First-principles data

Calculations on orthorhombic LiAgS in No. 70 with HSE06 yield a theoretical smallest direct band-gap energy Eg,dir of 2.23 eV and a theoretical fundamental gap including spin–orbit effects of 2.21 eV.